Simulation summary

compound & symmetry & system & theory & remark & result \\
\hline
TaVIr10 & C2/m & - & r2SCAN & - & formation energy -0.39 eV per atom \\
B2 GaCo & #221 & +2% biaxial strain in the (111) plane & MACE-MPA-0 (machine-learned potential) & - & minimum optical phonon frequency ω_min at the Γ point (imaginary modes negative) 178.0 cm-1 \\
GaZn2LiS4 & #121 & at 10 GPa & HSE06 & - & volume 17.6 Å3/atom \\
MgSrBa2 & #123 & - & r2SCAN & - & D(E) averaged from about 0.2 eV below to about 0.2 eV above E_F 1.167 states/eV per atom; average band velocity magnitude at E_F 2.736 10⁵ m/s; directionally averaged bare plasma frequency 2.552 eV; Drude ħω_p (ab-plane component) 2.639 eV; Drude plasma frequency for light polarized along c 2.368 eV; ρ × λ (directional average) 27.15 10⁻¹⁶ Ω m² \\
VInO4 & #141 & - & r2SCAN & doubtful: two programs disagree under PBEsol & static ε_r 20.3 \\
BeRbCl3 & #36 & +1.6% uniaxial strain along [001] & r2SCAN & - & E_strained − E_unstrained 0.739 meV per atom; uniaxial tensile stress (negative in compression) 0.542 GPa \\
Ti2VHfN4 & #139 & - & HSE06 & not the ground state; doubtful: it includes the strain energy of another functional's geometry & formation energy -1.57 eV per atom \\
Cu2V & #71 & - & PBEsol & - & bulk elastic modulus 187 GPa \\
Ca2Cu2SiGe & P-6m2 & - & PBEsol & - & cell parameter a 4.099 Å; lattice constant c 8.079 Å; density 4.351 g/cc; mean distance to the closest neighbouring atom 2.610 Å \\
ordered In0.4Ga0.4Al0.2As0.4Sb0.6 & #8 & - & B3LYP & - & calculated energy band gap 0.54 eV \\
V4TaCN4 & #156 & - & PBEsol & - & minimum optical phonon frequency ω_min at the Γ point (imaginary modes negative) 116.3 cm-1; e-ph resistivity at 300 K (I ∥ ab) 22.48 μΩ·cm; phonon-limited electrical resistivity ρ_c at 300 K 164.2 μΩ·cm; electron-phonon coupling parameter 0.252; electron MFP at 300 K 5.926 nm \\
CaZnSn & P63mc & at 0.5 GPa & PBEsol & - & minimum optical phonon frequency ω_min at the Γ point (imaginary modes negative) 90.89 cm-1 \\
CuS2Cl & #20 & - & r2SCAN+D3(BJ) & - & volume 22.1 Å3/atom \\
RbIrS2 & R-3m & - & r2SCAN & - & volume 21.1 Å3/atom \\
MgSnPb2Se4 & #6 & - & PBEsol & - & minimum optical phonon frequency ω_min at the Γ point (imaginary modes negative) 20.91 cm-1 \\
In2GdRbI6 & #146 & - & HSE06 & - & Debye characteristic temperature from elastic data 68.21 K \\
InGeSb2 & R-3m & - & LDA & - & D(E) averaged from about 0.2 eV below to about 0.2 eV above E_F 0.499 states/eV per atom; average band velocity magnitude at E_F 10.14 10⁵ m/s \\
ZnBa3N2O & #123 & - & r2SCAN & - & cell parameter a 4.105 Å; lattice constant c 9.178 Å; density 5.596 g/cc; mean distance to the closest neighbouring atom 2.286 Å \\
ordered Sr0.5Ca0.5O & #123 & - & HSE12 & - & calculated E_g (direct) 5.412 eV \\
RuNb3 & #225 & at 10 GPa & SCAN & - & volume 15.8 Å3/atom \\
SnPb3MgS5 & #160 & -3.6% uniaxial strain along [0001] & PBEsol & - & E_strained − E_unstrained 5.746 meV per atom; uniaxial tensile stress (negative in compression) -2.087 GPa \\
Al3Au2Y & #191 & - & PET-OMAD-S (machine-learned potential) & - & volume 18.2 Å3/atom \\
Cd2SiO4 & #139 & - & WC & - & calculated energy band gap 0.57 eV \\
NbSi2C3 & #119 & - & PBEsol & - & volume 11.6 Å3/atom \\